Computed values

Crystal; Symmetry; Method; Remark; ΔH_mix relative to Cs3KAu2P2 (Pm) and Cs3KAu2As2 (Pm) [meV per atom]
Cs3KAu2AsP; Pm; r²SCAN+D4; doubtful: it includes the strain energy of another functional's geometry; 2.610